Computed values

According to r2SCAN on HSE06 geometries, Ge on Al's site next to interstitial H in alpha-Al2O3 (space group R-3c) (charge +1, spin 1/2, about C1 symmetry) (remark: this charge is never the stable one) has a net unpaired spin on all aluminum atoms combined of 0.02 electrons, a net unpaired spin on all germanium atoms combined of 0.42 electrons, a net unpaired spin on all hydrogen atoms combined of 0.01 electrons and a net unpaired spin on all oxygen atoms combined of 0.55 electrons.
According to DD-PBE0 on HSE06 geometries, C on the Al site (C_Al) in wurtzite aluminium nitride (space group P6_3mc, no. 186) (spin-1/2 center with charge 0, near-Cs symmetry) has a net unpaired spin on all aluminum atoms combined of 0.17 electrons, a net unpaired spin on all carbon atoms combined of 0.64 electrons and a net unpaired spin on all nitrogen atoms combined of 0.19 electrons.